compound; space group; theory; calculated band-gap energy [eV]
BiSbSTe2; R3m, #160; GW (G0W0@PBE); 0.26